Calculated properties

RuCp2 adsorbed on GaN(0001), with NH2 on three in four of the top Ga atoms and NH3 on the rest, associative (non-dissociative) adsorption at 0.95 nm⁻² by r²SCAN+rVV10 (remark: the slab has an unscreened polarization field) → net Bader charge of the adsorbate -0.02 e, adsorption-induced change in vacuum level, ΔE_vac -0.06 eV
P21/c monoclinic phase of Hf0.5Zr0.5O2 with Mg dopants at 3.12% of cation sites and charge-neutralizing O vacancies at 1.56% of sites, film constrained in plane to the (001) net of the polar phase, biaxially strained by -3%, own lowest-energy orientation, alloy modeled by one Zr16Hf15MgO63 SQS by r²SCAN+rVV10 (remark: not checked against measurements) → relative energy (polar Pca2_1 film = 0) -27.0 meV per formula unit
bare C54-TiSi2(001) versus amorphous SiO2 with 4.1 OH per nm², initial uptake of MoCl5 after the inhibitor pyridine (100 Pa; a layer with a one-molecule gap in each cell wherever it stays), precursor at 10 Pa by transition-state theory on optB88-vdW//r²SCAN+rVV10 (no better than guessing on published processes) (remark: r2SCAN+rVV10 missed its lab check on sticking probabilities; first steps on ideal surfaces, not a film's selectivity; one patch of a glass that a learned potential made; the slab has a lower form; this approach missed its lab check on selectivity; uptake on SiO2 may be too low; uptake on TiSi2(001) is rough) → log₁₀ of the uptake selectivity ratio, TiSi2(001) over SiO2, at 250 °C 0.0, log₁₀ of the uptake selectivity ratio, TiSi2(001) over SiO2, at 400 °C 0.4, log₁₀ of the uptake selectivity ratio, TiSi2(001) over SiO2, at 550 °C 1.0
amorphous InZnO_x (In/Zn = 1/2), In atom (bonded to 5 O; 3.31 Å from the defect) at interstitial H (charge +1; as a hydroxyl; nearest metals Zn at 2.5 Å, Zn at 2.5 Å, In at 2.7 Å, In at 2.9 Å and Zn at 3.1 Å) by LAK on r²SCAN geometries (remark: such values missed their lab check, which had only other elements; a learned potential made the glass; includes a lasting rearrangement of the glass) → ¹¹⁵In quadrupolar coupling constant C_Q -197 MHz